crystal; method; remark; terrace site-to-site jump frequency per path at 25 °C [s⁻¹]; terrace site-to-site jump frequency per path at 100 °C [s⁻¹]; terrace site-to-site jump frequency per path at 250 °C [s⁻¹]; terrace site-to-site jump frequency per path at 400 °C [s⁻¹]
single Ni adatom at a step along the close-packed direction of Ni(100); transition-state theory on RPBE; the same calculation in r2SCAN+rVV10 missed its lab check on barriers; 3.1; 830; 480000; 1.6e+07
lone Zn adatom at an A-type step edge on the Zn(0001) surface; transition-state theory on PBEsol with r2SCAN+rVV10's prefactor; "the same calculation in r2SCAN+rVV10 missed its lab check on barriers; only a scale, as the barrier is under 3 kT"; 4.6e+11; 5.1e+11; 5.8e+11; 6.2e+11